DFT results

HSE06 on r2SCAN geometries run on amorphous InGaZnO4 of low density (5.53 g/cm³), O atom (bonded to 3 Ga; to 3 Ga and 1 Zn without the defect; 3.30 Å from the defect) at an O vacancy holding two H (charge 0; as two H on metals; the missing O was bonded to 1 In, 1 Ga and 1 Zn; nearest metals Zn at 2.6 Å, In at 2.6 Å, Ga at 2.7 Å, Zn at 2.9 Å and Zn at 3.2 Å) (remark: such values missed their lab check; a learned potential made the glass) finished: ¹⁷O NMR quadrupolar coupling parameter C_Q = 4.62 MHz
LAK on r2SCAN geometries run on amorphous Ga-Zn oxide (Ga:Zn = 5:1), O atom (bonded to 3 Ga; 3.82 Å from the defect) at interstitial H (charge -1; as H on metal; nearest metals Ga at 1.5 Å, Ga at 1.8 Å, Ga at 3.0 Å, Ga at 3.1 Å and Ga at 3.2 Å) (remark: such values missed their lab check; a learned potential made the glass; usually not the lowest form at this charge) finished: ¹⁷O NMR quadrupolar coupling parameter C_Q = 4.12 MHz